Calculated properties

| compound | symmetry | method | remark | magnetic moment [μB per atom] |
|---|---|---|---|---|
| GdN<sub>4</sub>NbTi | I2<sub>1</sub>2<sub>1</sub>2<sub>1</sub>, orthorhombic | r²SCAN | - | 0.00 |
| strontium fluorosilicate | I4/m, tetragonal | r2SCAN0 | - | 0.00 |
| K<sub>4</sub>S<sub>10</sub>Sc<sub>3</sub>Ti<sub>2</sub> | C2/m, monoclinic | GGA-PBEsol | the magnetic order is undecided | 0.05 |
| BaCl<sub>6</sub>Ra<sub>2</sub> | P-3m1, trigonal | r2SCAN+rVV10 | - | 0.00 |
| NdPd4Sb12 | Im-3 | r²SCAN | 4f moments left out | 0.00 |
| pyrophanite (MnTiO3) | R-3 | HSE | - | 0.00 |
| ClTiZr | P-3m1, trigonal | vdW-DF-cx | - | 0.00 |
| bismuth fluoride | Pnma, orthorhombic | r2SCAN+rVV10 | - | 0.00 |
| Ag<sub>2</sub>Pd<sub>5</sub>Sn<sub>2</sub>Zn | R-3m, rhombohedral | r²SCAN | - | 0.00 |
| Tl3POS3 | P-1 | r²SCAN | - | 0.00 |
| BBeGaS<sub>4</sub> | I-4, tetragonal | HSEsol | - | 0.00 |
| CsNiO | Cmcm, orthorhombic | r²SCAN | - | 0.00 |
| Al<sub>4</sub>AuGe<sub>2</sub>Tm | R-3m, rhombohedral | r²SCAN | 4f moments left out | 0.00 |
| KNaTiO3 | C2/c | r²SCAN | - | 0.00 |
| B<sub>8</sub>LuTaW<sub>2</sub> | P6/mmm, hexagonal | r²SCAN | - | 0.00 |
| CsF<sub>6</sub>InNi | F-43m, cubic | r2SCAN+U | - | 0.00 |